Calculated properties

- Ta3Cu (P4/mmm): EAM (force field) lowest optical phonon at the zone centre (negative if imaginary) 100.4 cm⁻¹
- Cs2PtF4Cl2 (I4/mmm), +1% uniaxial deformation along [001]: r2SCAN+SOC energy relative to the unstrained cell 0.126 meV/atom, uniaxial stress, positive in tension 0.173 GPa